DFT results

compound & space group & theory & remark & result & measured \\
\hline
hedenbergite (CaFeSi$_2$O$_6$) & - & revPBE+D3 & - & electronic contribution to the dielectric constant 21.3 & - \\
AsSeI & P2$_1$/c & HSE06, corrected for spin-orbit coupling & it relaxed far from the starting structure & theoretical direct gap E$_g$^dir 2.51 eV & - \\
Gd$_4$GaSbS$_9$ & Aea2 & r2SCAN+D3 & in its own antiferromagnetic order & net spin moment 0.00 Bohr magnetons per atom & - \\
B1 lead selenide & - & optB88-vdW & - & zone-center transverse-optic mode frequency ω$_{TO}$ 42.3 cm^-1 & zone-centre TO phonon 44 cm⁻¹ (300 K) \\